DFT results

FeMnSc₂Si₂ (space group Pmc2₁, orthorhombic) by r2SCAN => atomic volume 16.0 Å^3/atom
Lu₂NbO₆H (space group P-1, triclinic), nonmagnetic calculation by r2SCAN => atomic volume 11.2 Å^3/atom